According to r²SCAN, Ti2Rh2MgZn (C2/m, #12) has a formation energy of -0.55 eV/atom.